First-principles data

Q: What does HSE give for P on Bi's site in BiSbTe3 (P2/m) (an ordered alloy)?
A: The distance from the P atom to its nearest neighbour, Te (charge 0) is 2.55 Å and the displacement of the P atom from the lattice site (charge 0) is 0.35 Å.